First-principles data

According to revTPSS, L11 CuNi (space group R-3m) (remark: doubtful) has a density of states within about 0.2 eV of the Fermi energy of 0.801 states/eV per atom.
At the PBEsol level, tantalum monocarbide (space group P6$_3$/mmc) (initialized in the wurtzite phase) shows a density of states within about 0.2 eV of the Fermi energy of 0.412 states/eV per atom, an average electron speed at the Fermi level of 6.395 10⁵ m/s and an E − E$_{rocksalt}$ of 228.6 meV atom⁻¹.
According to PBEsol, distrontium copper trioxide (space group Immm) has a density of states within about 0.2 eV of the Fermi energy of 0.116 states/eV per atom.
At the LDA level, CuO$_2$Sn (space group P4mm) (remark: doubtful: it relaxed to a cell whose proportions differ from the given one's by over 8%) shows a density of states within about 0.2 eV of the Fermi energy of 0.465 states/eV per atom and an average electron speed at the Fermi level of 3.333 10⁵ m/s.
According to r²SCAN, MgCuO2 (space group Pmn21) has a density of states within about 0.2 eV of the Fermi energy of 0.504 states/eV per atom, a spin polarisation near the Fermi level of -97.11 % and a maximum atom-resolved spin moment of 0.634 Bohr magnetons.
At the PBE+D3(BJ) level, MoSnS3Se (space group P3m1) (on the lattice of VSnS3Se) (remark: doubtful) shows a density of states within about 0.2 eV of the Fermi energy of 0.183 states/eV per atom.
According to AM05, AuSbSn$_8$ (space group C222) ((001)-plane biaxial strain: +2.25%) has a density of states within about 0.2 eV of the Fermi energy of 0.472 states/eV per atom.
At the rSCAN level, LaRe$_3$Si$_2$ (space group P6/mmm) (ε$_{biax}$ = +3% in the (0001) plane, all other strains zero) (remark: doubtful: the k-mesh, or the interpolation on it, may be too coarse) shows a density of states within about 0.2 eV of the Fermi energy of 0.794 states/eV per atom.